First-principles data

Compound  Symmetry  Method  Result
Fe$_{4}$La$_{3}$O$_{12}$Sr  Pm, monoclinic  r2SCAN+U  shortest Fe–O distance 1.96 Å; shortest La–O distance 2.41 Å; shortest Sr–O distance 2.50 Å
AuMg$_{8}$Zn$_{2}$  C2/m, monoclinic  r²SCAN  shortest Mg–Au distance 2.74 Å; shortest Mg–Zn distance 2.74 Å